Computed values

Mg3Cd (space group P63/mmc), (10-11) surface, 3.7 Å film | DFT (LDA) (remark: doubtful) | density of states within about 0.2 eV of the Fermi level 0.744 states/eV per atom
hexagonal HfMoN2(11-20) surface (space group P-6m2, hexagonal), 8.9 Å thick | DFT-PBEsol | work function 4.0 eV
TiTaVMoSi8 (space group Pmm2) | DFT-PBEsol | calculated band gap 0.0 eV
TaNbMo2As8 (space group P1) | optB88-vdW | density of states within about 0.4 eV of the Fermi level 0.423 states/eV per atom
phi-AgIn2 (space group I4/mcm, tetragonal), neutral Ag vacancy (V_{Ag}), supercell of 24 atoms, under silver-rich conditions | PET-OMAD-S (machine-learned potential) | formation energy 0.4 eV
L10 FePt(110) surface, 9.5 Å thick | DFT (LDA) | net magnetic moment 1.6 μB per atom
Bi-I(0001) surface, 11.6 Å thick | revPBE (remark: doubtful: it includes the strain energy of another functional's geometry) | surface energy 0.0 J/m² [observed: Bi (phase not stated): mean surface energy = 0.5 J/m² (513 K)]
MgZnCdO3 (space group Cm) | DFT-PBEsol | volume 13 Å³ per atom
orthorhombic InS(001) surface, 7.9 Å thick | DFT-PBEsol | mean distance to the nearest neighbour 2.530 Å | distance between the film's outermost nuclei 8.827 Å | shortest distance between two atoms 2.527 Å
tetragonal YB4 (space group P4/mbm, tetragonal), neutral Y vacancy (V_{Y}), supercell of 40 atoms | DFT-PBE | density of states within about 0.4 eV of the Fermi level 0.142 states/eV per atom
trigonal Al2NP (space group P3m1, trigonal), S-on-N substitution (S_{N}), 1/9 substitution | MACE-MPA-0 (machine-learned potential) | substitution energy 0.0 eV
C15 ZrMo2 (space group Fd-3m, cubic), neutral antisite Mo on the Zr sublattice (Mo_{Zr}), supercell of 24 atoms | rSCAN | density of states within about 0.4 eV of the Fermi level 0.623 states/eV per atom
rhombohedral CrFeO3 (space group R-3, rhombohedral), Ni-on-Cr substitution (Ni_{Cr}), 1/8 substitution | DFT-PBEsol | calculated gap between filled and empty levels 0.000 eV
A-type Lu2O3, Hf-on-Lu substitution (Hf_{Lu}), -1.5% biaxial strain in the (0001) plane, 1/12 doping | DFT-PBEsol | lattice constant a 3.510 Å | lattice constant c 5.788 Å | mean distance from the doped site to its 7 nearest neighbours 2.182 Å | change in volume per atom -0.437 %
BeFeNiSi, (110) slab, around 8 Å in thickness | WC (remark: doubtful) | calculated band gap 0.0 eV
trigonal Pd2AgSn2(11-20) surface (space group P3m1, trigonal), 8.9 Å thick | DFT-PBEsol | calculated band gap 0.0 eV
rhombohedral ScGeBiTe4 (space group R3m, rhombohedral) | r2SCAN+rVV10 | lattice constant a 4.241 Å | lattice constant c 41.36 Å | density 6.473 g/cm³ | mean distance to the nearest neighbour 2.950 Å | mean spacing of the layers 13.79 Å
orthorhombic CoPtSi2 (space group Pmc2_1, orthorhombic), Au-on-Pt substitution (Au_{Pt}), dopant: Au, 25% | DFT (LDA) | density of states within about 0.4 eV of the Fermi level 0.266 states/eV per atom
orthorhombic HfZrO4(010) surface (space group Pmmn, orthorhombic), 7.1 Å thick | DFT-PBE | calculated smallest direct gap 3.638 eV
Zr3SiO8 (space group Cmmm), Bi substituting for Zr (site 2 of 2), 1 in 6 | PET-OMat-S (machine-learned potential) | substitution energy 7.5 eV
tetragonal SnGeSe4 (space group I-4, tetragonal) | DFT-PBEsol | density 4.931 g/cm³ | mean distance to the nearest neighbour 2.403 Å | lattice constant a 5.811 Å | lattice constant c 10.12 Å | mean distance from Se to its 2 nearest neighbours 2.465 Å
orthorhombic GdY5 (space group Amm2, orthorhombic) | DFT-PBEsol | volume 31 Å³ per atom
rhombohedral GeBiSbTe4 (space group R3m, rhombohedral) | rev-vdW-DF2 | lowest optical phonon at the zone centre (negative if imaginary) 32.10 cm⁻¹
zinc blende SiGe | DFT-PBEsol | volume 21 Å³ per atom
bcc Sr | DFT-PBEsol | density of states within about 0.4 eV of the Fermi level 1.291 states/eV per atom | shear modulus (Hill average) 7.15 GPa | Young's modulus (Hill average) 18.19 GPa | elastic constant C11 15.77 GPa | elastic constant C12 12.00 GPa | elastic constant C44 15.92 GPa [observed: Sr (fcc, Fm-3m): Young's modulus = 15.69 GPa; Sr (α (A1), Fm-3m): shear modulus = 6.03 GPa (298 K)]
monoclinic Sr2InAl7 (space group C2, monoclinic), neutral Sr vacancy (V_{Sr}), supercell size: 30 atoms, reference: pure elements | DFT-r2SCAN (remark: doubtful) | formation energy 3.0 eV
CaPbTi2O5S (space group Amm2) | PW91 | volume 15 Å³ per atom
GeSi3 (space group R3m) | GFN1-xTB (tight binding) | volume 23 Å³ per atom
tetragonal Ta2Nb3CN4 (space group I4/mmm, tetragonal) | PET-OMat-S (machine-learned potential) | shear modulus (Hill average) 125.5 GPa | Young's modulus (Hill average) 329.4 GPa | elastic constant C11 487.5 GPa | elastic constant C12 308.1 GPa | elastic constant C13 138.5 GPa | elastic constant C33 504.8 GPa
Al2O3, (0001) slab, approx. thickness 9 Å, In instead of the outermost Al | DFT-PBEsol | electron affinity 2.5 eV
HfNb3Al2C2 (space group P3m1), neutral Nb-on-Hf antisite, 32-atom cell | DFT-PBE | density of states within about 0.4 eV of the Fermi level 0.367 states/eV per atom
GeSi4 (space group Cm), P substituting for Si (site 6 of 8), 1 in 24 | DFT-PBE | substitution energy 0.3 eV